Compound & System & Theory & Remark & Energy of the crystal that it was cut from relative to the bulk monoclinic (P21/c) phase [meV per cation] \\
\hline
vacuum-separated HfO2 (011) slab containing 8 cation planes and constructed from the non-centrosymmetric orthorhombic structure (space group Pca2_1) & peroxide-type oxygen adsorption on both sides, 3 O per side per 37 Å² cell, polar c-axis & one-shot HSE06 on r2SCAN+rVV10 orbitals and geometries & not checked against measurements & 71.9 \\
t-Hf0.5Zr0.5O2 (112) slab in vacuum (P42/nmc, 8 cation layers) & top and bottom each with 1 NH instead of O per 37 Å² cell, alternating atomic layers of Hf and Zr, (hkl) in the 3.6 × 3.6 × 5.2 Å setting & PBEsol on r2SCAN+rVV10 geometries & not checked against measurements & 106.6 \\
t-ZrO2 (100) slab in vacuum (P42/nmc, 8 cation layers) & hkl in the 3.6 × 3.6 × 5.2 Å cell setting, 3 HF/37 Å² adsorbed on each face & one-shot HSE06 on r2SCAN+rVV10 orbitals and geometries & not checked against measurements & 96.6 \\